am-InGaZnO₄, O atom (bonded to 1 In, 2 Ga and 1 Zn; 3.14 Å from the defect) at interstitial H (charge -1; as a hydroxyl; nearest metals Zn at 2.4 Å, Ga at 2.7 Å, In at 2.8 Å, In at 2.9 Å and Zn at 3.3 Å) by r2SCAN (remark: not checked against measurements; a learned potential made the glass; metals trap two of the electrons, and in HSE06 such forms are almost never as stable as charge +1; includes a lasting rearrangement of the glass; without the cell's charged background, about 0.2 eV higher per unit of positive charge; with the core hole its sign may differ) -> O 1s binding energy shift in the initial-state approximation, relative to the O mean in the pristine film 0.72 eV, initial-state chemical shift of the O 1s XPS binding energy from the same atom's defect-free value 0.12 eV